| Formula | Symmetry | System | Functional | Average DOS within approximately ±0.2 eV of the Fermi level [states/eV per atom] |
|---|---|---|---|---|
| MoRuNi | P2₁/m | (010) face, 4.2 Å thick film | r²SCAN+rVV10 | 1.137 |
| MgNi2P2 | I4/mmm | (100) surface, 11.5 Å film | DFT (r2SCAN) | 0.400 |
| La₂Pd₄P₃ | I4̄m2 | (100) face, 8.3 Å thick film | DFT (r2SCAN) | 0.503 |
| TiMoAl₂ | Imm2 | (100) face, 12.2 Å thick film | DFT (r2SCAN) | 0.700 |